First-principles data

compound & space group & functional & remark & result \\
\hline
MgIr2Ga & P4/mmm & r2SCAN & metallic, and in good metals electrons carry most of the heat & K/μ 1.89; longitudinal sound velocity 5.00 km/s; S-wave velocity VS 2.78 km/s; mean sound speed 3.10 km/s; Debye temperature θD 383 K; minimum phonon thermal conductivity 1.0 W m-1 K-1 \\
SrCaGa2Si2 & P6_3/mmc, #194 & r2SCAN & - & modulus of elasticity in shear 43.9 GPa; modulus of elasticity 105 GPa; Poisson's ratio ν 0.19; ρ 3.95 g/cm3; bulk modulus 52.9 GPa; universal anisotropy factor AU 0.43 \\
BaPtH6 & R-3m, #166 & r2SCAN & - & ⟨V_Bader⟩(Ba) 26.2 Å³; ⟨V_Bader⟩(Pt) 21.1 Å³; ⟨V_Bader⟩(H) 8.0 Å³ \\
Ba2Tb2Cu2Ti2O11 & P4/mmm, #123 & r2SCAN & 4f levels left out & energy above the convex hull 38 meV/atom; ρ 6.99 g/cm3; M_tot (excl. 4f) 0.00 μB per formula unit \\